{"compound": "SrLuMgGa2S6F", "space_group": "P312", "system": "(0001) surface", "method": "r²SCAN+rVV10", "ionization energy [eV]": 4.41}